Computed values

We ran HISS on Fr4OCl2(100) (I4/mmm) (d_slab = 5.8 Å) and found that its theoretical band gap is 2.26 eV.
When a Te-for-Sb substitution (site 3 of 4) in ordered In0.75Al0.25As0.5Sb0.5 (Cm) (1/8 substitution) is calculated with PET-MAD-S 1.6 (machine-learned potential), the substitution energy is -0.53 eV.
When Sn substituting for As in Rb2NaAs (P63/mmc) (1 in 8) is calculated with PET-OMat-S (machine-learned potential), the substitution energy is 1.27 eV.
We ran r²SCAN on Ba2SiS4 (P21/m) and found that its lattice constant a is 6.676 Å, its lattice constant b is 6.777 Å and its lattice constant c is 8.933 Å.
When ZrCuGeAs(100) (P4/nmm) (d_slab = 7.4 Å) is calculated with r2SCAN+SOC, the work function is 4.61 eV.
We ran GGA-PBEsol on Mn4FeNi15 (P4/mmm) and found that its density of states within about 0.4 eV of the Fermi level is 1.009 states/eV per atom, its spin polarisation near the Fermi level is 6.02 % and its largest spin moment on one atom is 3.135 μB.
When a neutral Al vacancy (site 1 of 3) in Y2Au3Al4Sn (P-4m2) (40-atom simulation cell, with respect to the elemental phases) is calculated with r²SCAN, the formation energy is 2.31 eV.
When the (100) surface of TaCoNi (I4mm) (7.8 Å film) is calculated with GGA-PBEsol, the mean distance to the nearest neighbour is 2.461 Å, the distance between the film's outermost nuclei is 6.003 Å and the shortest distance between two atoms is 2.378 Å.